Within RPBE on r2SCAN geometries, Ti-site W in amorphous TiSi (mean over sites) (remark: not checked against measurements; a learned potential made the glass; only 2 sites gave a value; sites were chosen for an easy hop of the host's atom) is found to have an E_bind to an adjacent Ti vacancy (> 0 for attraction) of -0.12 eV and an activation energy offset from titanium self-diffusion by vacancy hopping (migration energy difference minus vacancy binding energy) of 0.51 eV.
Ti-site Hf in amorphous Ti35Al15N50 (mean over sites) was studied in r²SCAN (remark: not checked against measurements; a learned potential made the glass; some hops don't start from their lowest state; only 2 sites gave a value; sites were chosen for an easy hop of the host's atom), where its E_bind to an adjacent Ti vacancy (> 0 for attraction) equals 0.17 eV and its activation energy offset from titanium self-diffusion by vacancy hopping (migration energy difference minus vacancy binding energy) equals -0.48 eV.